Calculated properties

Compound & Symmetry & System & Theory & Static frequency of the lowest Γ-point optical phonon at 300 K from SCPH with a machine-learned potential [cm^-1] \\
\hline
Li3UO3N & Fmmm & temperature: 300 & PET-OMat, anharmonic (SCPH), static frequency at 300 K, on a structure that the potential relaxed and DFT didn't & 40 \\
Pd12P2H5 & P4mm & temperature: 300 & PET-MAD, anharmonic (SCPH), static frequency at 300 K, on a structure that the potential relaxed and DFT didn't & 24 \\
Ti4N3 & Cmmm & temperature: 300 & PET-OMAD, anharmonic (SCPH), static frequency at 300 K, on a structure that the potential relaxed and DFT didn't & 234 \\
scandium nickel borocarbide & I4/mmm, No. 139 & temperature: 300 & PET-MAD, anharmonic (SCPH), static frequency at 300 K, on a structure that the potential relaxed and DFT didn't & 162 \\
magnesium cadmium iodide (Mg2CdI6) & P4_2/mnm, No. 136 & temperature: 300 & PET-OMAD, anharmonic (SCPH), static frequency at 300 K, on a structure that the potential relaxed and DFT didn't & 1 \\
strontium arsenide (Sr5As4) & Cmce, No. 64 & temperature: 300 & PET-OMAD, anharmonic (SCPH), static frequency at 300 K, on a structure that the potential relaxed and DFT didn't & 44 \\
magnesium cadmium iodide (MgCdI4) & I-4, No. 82 & temperature: 300 & PET-OMat, anharmonic (SCPH), static frequency at 300 K, on a structure that the potential relaxed and DFT didn't & 25 \\
thallium rhodium iridium sulfide (Tl2RhIrS4) & P-3m1, No. 164 & temperature: 300 & PET-OMAD, anharmonic (SCPH), static frequency at 300 K, on a structure that the potential relaxed and DFT didn't & 22 \\
MnO & Fm-3m & temperature: 300 & PET-OMat, anharmonic (SCPH), static frequency at 300 K, on a structure that the potential relaxed and DFT didn't & 248 \\
sodium iridium selenide (NaIrSe2) & P-3m1, No. 164 & temperature: 300 & PET-OMat, anharmonic (SCPH), static frequency at 300 K, on a structure that the potential relaxed and DFT didn't & 105 \\